Simulation summary

Task: estimate the SevenNet-0 (machine-learned potential) result for a neutral Mg vacancy in wurtzite MgTe (space group P63mc) (36-atom cell, Te-rich).
Answer: formation energy E_f 0.44 eV

Q: What does rev-vdW-DF2 give for a 2D sheet of TlF-I (space group #129) (2L)?
A: The conduction-band effective mass is 0.43 mₑ.

Q: What does PBEsol give for a (110)-oriented Cr2In surface (space group #139) (8.5 Å thin film)?
A: The WF is 4.71 eV.

Q: What does r²SCAN+rVV10 give for the V(Hf)⁰ defect in HfZr2TiN4 (space group #123) (32-atom simulation cell)?
A: The DOS within ~0.4 eV of E_F is 0.357 states/eV per atom.

Task: estimate the PBE0@PBE result for K3NbSe4 (space group #161).
Answer: calculated band gap 3.52 eV

Task: estimate the PBE+D3(BJ) result for Ga3Al3Sb5P (space group #8).
Answer: conduction-band effective mass 0.20 mₑ

Task: estimate the PBEsol result for a (11-20)-oriented InGa2As3 surface (space group #156) (4.1 Å thin film).
Answer: VBM depth below vacuum 5.23 eV

Task: estimate the EAM (force field) result for a (110)-oriented CoAgCu surface (space group #107) (7.4 Å thin film).
Answer: surface energy σ 1.34 J/m2

Q: What does PBEsol give for a (100)-oriented Mn2Al5 surface (space group #127) (4.4 Å thin film)?
A: The WF is 4.19 eV.

Task: estimate the PBE result for CdZnSnO4 (space group Pmma).
Answer: a-axis length 6.269 Å, cell parameter along the b axis 3.306 Å and cell length c 9.071 Å

Q: What does PBEsol give for Cu3Au-type PtNi3?
A: The K_0 is 235 GPa.

Q: What does PBE give for ordered Sn0.625Ge0.125Si0.25 (space group #8)?
A: The average distance between Ge and its 4 nearest neighbours is 2.679 Å and the average distance between Sn and its 4 nearest neighbours is 2.731 Å.

Q: What does PBE+U give for a (001)-oriented Fe2TeO6 surface (space group #136) (4.5 Å thin film) (remark: not the ground state)?
A: The max. atomic spin moment m_s is 3.988 Bohr magnetons.

Task: estimate the r2SCAN result for a (100)-oriented ordered Cd0.5Hg0.5S surface (space group #31) (12.7 Å thin film).
Answer: electron affinity χ 4.51 eV

Q: What does LDA give for the (110) surface of AlN (space group F-43m) (6.2 Å film)?
A: The VBM depth below vacuum is 6.02 eV.
In experiments on AlN (P63mc), the ionisation energy is 9.5 eV (air-exposed epitaxial film, unchanged after sputter and anneal, synchrotron ARUPS).

Task: estimate the PBE+D3(BJ) result for a sheet of AgF2 (space group P21/c) (2 layers).
Answer: DOS within ~0.2 eV of E_F 0.630 states/eV per atom

Task: estimate the LDA result for a (100)-oriented Cu2Sb-type MnAlGe surface (space group #129) (5.8 Å thin film).
Answer: DOS within ~0.2 eV of E_F 0.832 states/eV per atom, electron spin polarization in an energy window around E_F -26.40 % and max. atomic spin moment m_s 2.960 Bohr magnetons

Task: estimate the RPBE result for the Al(In)⁰ defect in ordered In0.5Al1.5O3 (space group #146) (40-atom simulation cell).
Answer: calculated widest DOS gap near the Fermi level E_F 4.065 eV and calculated occupied-unoccupied gap 4.065 eV

Task: estimate the PET-OMAD-S (machine-learned potential) result for TaWGe2Si2 (space group #12).
Answer: lowest zone-centre optic mode frequency (negative when imaginary) 133.1 cm^-1

Q: What does LDA give for orthorhombic SnSe (space group #62)?
A: The calculated band gap is 0.46 eV.
In experiments on it, the band gap is 0.9 eV (approximate).

Q: What does PBE give for a (110)-oriented BNbO4 surface (space group #141) (6.7 Å thin film)?
A: The electron affinity χ is 5.15 eV.

Task: estimate the HSE06@PBE result for ordered Hg0.5Mg0.5Te (space group #160).
Answer: calculated band gap 0.95 eV

Q: What does MACE-MPA-0 (machine-learned potential) give for LuBiV2O8 (space group I-4)?
A: The G_VRH is 52.29 GPa, the modulus of elasticity (Hill average) is 139.5 GPa, the highest Γ-point phonon frequency of the simulation cell is 800.0 cm^-1, the excess enthalpy over a mechanical mixture of I41/a LuVO4 and I41/a BiVO4 is 9.815 meV atom⁻¹, the Poisson's ratio (Hill) is 0.334 and the polycrystalline P-wave velocity is 5.543 km/s.

Q: What does PBE give for the Mg(Cd) defect in hexagonal CdSe (1 out of 18)?
A: The a-axis length is 4.367 Å, the cell length c is 7.128 Å, the ⟨d_NN⟩ (dopant site, 4-fold coordination) is 2.609 Å and the relative variation of the volume per atom is -0.529 %.

Task: estimate the rev-vdW-DF2 result for the Al(Ge) defect in α-GeSe (space group #62) (x_Al = 12.5%).
Answer: a-axis length 10.51 Å, cell parameter along the b axis 3.807 Å, cell length c 4.666 Å, ⟨d_NN⟩ (dopant site, 3-fold coordination) 2.547 Å and relative variation of the volume per atom -1.079 %

Q: What does HSEsol give for a (100)-oriented TiSiO4 surface (space group #65) (9.4 Å thin film)?
A: The VBM depth below vacuum is 8.67 eV.

Q: What does LDA give for PdIn2 (space group I4/mmm)?
A: The DOS within ~0.2 eV of E_F is 0.246 states/eV per atom and the mean Fermi velocity ⟨v_F⟩ is 11.21 10⁵ m/s.

Q: What does PBE+D4 give for a 2D sheet of ordered Bi2Se1.5Te1.5 (space group #10) (2L)?
A: The calculated band gap is 0.54 eV.

Q: What does HSE06@PBE give for a (110)-oriented sphalerite-type CdTe surface (6.9 Å thin film)?
A: The calculated direct gap E_g,dir is 2.238 eV.
Experimentally, bulk CdTe (β, F-43m) has a band gap of 1.44 eV (300 K).

Task: estimate the PBEsol+U result for BaSrZrTiO6 (space group #216) (remark: doubtful: it includes the strain energy of another functional's geometry).
Answer: excess enthalpy over a mechanical mixture of Fm-3m Ba2ZrTiO6 and Fm-3m Sr2ZrTiO6 3.570 meV atom⁻¹

Task: estimate the PBEsol result for the (010) surface of PtNiSi2 (space group Pmc21) (17.3 Å film).
Answer: average distance from each atom to its closest neighbor 2.315 Å, z_max − z_min of the slab's atomic positions 16.02 Å and minimum interatomic distance 2.261 Å

Task: estimate the MS2 result for a (100)-oriented FeTeS surface (space group #31) (9.0 Å thin film) (remark: doubtful: it includes the strain energy of another functional's geometry).
Answer: surface energy σ 1.32 J/m2